DFT results

Crystal & Functional & E − E$_{start}$ [eV] \\
\hline
Si: silicon with 2 P added and 3 Si removed, structure 1542ca & r2SCAN & -0.89 \\